DFT results

| compound | symmetry | functional | result |
|---|---|---|---|
| Ti₂Ru₃Ga | P4/mmm | r2SCAN | principal EFG component V_zz at the Ti site 0.75 ×10²¹ V/m²; asymmetry parameter η of the Ti EFG tensor 0.00; Ti NQCC (absolute value) 4.49 MHz; max. NQR freq. (Ti) 0.963 MHz; principal EFG component V_zz at the Ga site -2.90 ×10²¹ V/m²; asymmetry parameter η of the Ga EFG tensor 0.00 |
| HoCd₂ | P6/mmm | r2SCAN | principal EFG component V_zz at the Cd site 13.4 ×10²¹ V/m²; asymmetry parameter η of the Cd EFG tensor 0.00 |